DFT results

1. AsS2 (space group P-3m1): DFT-PBEsol (remark: doubtful) average Fermi velocity 4.991 10⁵ m/s
2. VZrCaSrO6 (space group F-43m): DFT (LDA) density of states within about 0.2 eV of the Fermi energy 0.358 states/eV per atom, spin polarization near the Fermi level 51.66 %, largest local spin magnetic moment μ_spin 0.695 Bohr magnetons